compound	symmetry	case	functional	result
IrN2	P21/c	+1.5% uniaxial strain along [100], other dimensions held	PET-OMat-S (machine-learned potential)	strain energy per atom 4.639 meV/atom; axial stress under uniaxial loading (tensile positive) 10.35 GPa
chalcopyrite CuAlSe2	I-42d	+2.25% uniaxial strain along [110], other dimensions held	LDA	strain energy per atom 4.074 meV/atom; axial stress under uniaxial loading (tensile positive) 2.762 GPa
Ca2PdAu	Fm-3m	-0.5% biaxial strain in the (110) plane	PET-OMat-S (machine-learned potential)	strain energy per atom 0.294 meV/atom; half-trace of the in-plane stress tensor (compression negative) -0.415 GPa
tetragonal zircon BiVO4	I4_1/amd	+1.6% uniaxial deformation along [100], cell otherwise fixed	r²SCAN	strain energy per atom 2.195 meV/atom; axial stress under uniaxial loading (tensile positive) 2.937 GPa